DFT results

Formula  Space group  Method  Bulk modulus [GPa]
Hg3SeS2  C2, No. 5  r2SCAN  16
Li12BiFe4O3(HPO4)3(PO4)4(OH)  P1, No. 1  r2SCAN+U  62
CaCdGa  C2/m, No. 12  r2SCAN+rVV10  53
YRh4Ga3  R-3m  r2SCAN  157
zinc polonide  F-43m, No. 216  r2SCAN+rVV10  45
Ho4Ga3Ge  Pmm2, No. 25  r2SCAN  80
HfPtGa  P-62c, No. 190  r2SCAN  179
Zr5Bi  P-62m, No. 189  r2SCAN  99
Lu2V2O7  P-1, No. 2  r2SCAN+U  122
CuInGeS4  I-4  r2SCAN+rVV10  51
Ti12Ga3Ge  P-6m2, No. 187  r2SCAN  128
Cs2Bi2O5  P1, No. 1  r2SCAN  27
NaBC  P6_3/mmc, No. 194  r2SCAN+rVV10  146
Heusler MgNi2Sb  -  LDA  140
Ag2HgSiSe3S  Cm, No. 8  r2SCAN+rVV10  46
Y2NiGa  P2_1/m, No. 11  r2SCAN  70